amorphous InGaZnO4, O atom (bonded to 2 In and 2 Zn; 3.99 Å from the defect) at an O vacancy holding one H (charge -1; as H on metal; the missing O was bonded to 1 In, 1 Ga and 1 Zn; nearest metals In at 1.5 Å, Ga at 1.6 Å, Ga at 2.6 Å, Ga at 3.5 Å and Ga at 3.6 Å); r2SCAN meta-GGA (remark: such values missed their lab check; a learned potential made the glass; the structure isn't a minimum in HSE06; metals trap two of the electrons, and in HSE06 such forms are almost never as stable as charge +1); quadrupole coupling C_Q of ¹⁷O 2.17 MHz; field-gradient asymmetry η 0.09